First-principles data

When interstitial Cu at the Zn core of the 30° Shockley partial in ZnSe (space group F-43m) (Burgers vector 1/6⟨112⟩, line along ⟨110⟩, glide plane (111), core structure: glide set, unreconstructed, one defect per 16.0 Å of line) is calculated with r2SCAN, the shortest interatomic distance from Cu in the bulk crystal (charge state +1) is 2.49 Å and the Lowdin charge of Cu, bulk defect in charge state +1 is 0.60 e.